First-principles data

[SCAN+rVV10] In6GaSn2 (C2/m), neutral Ga antisite on the Sn site, 27-atom cell: density of states within about 0.4 eV of the Fermi level = 0.438 states/eV per atom
[r2SCAN] MgBeZn2Te4 (Pm): shear modulus (Hill average) = 23.91 GPa, Young's modulus (Hill average) = 61.56 GPa, highest zone-centre vibration of the computed cell = 434.8 cm⁻¹, energy of mixing from BeZnTe2 and MgZnTe2 in the Pmn21 structure = 17.64 meV/atom, Poisson's ratio (Hill average) = 0.287, longitudinal speed of sound in a polycrystal = 4.009 km/s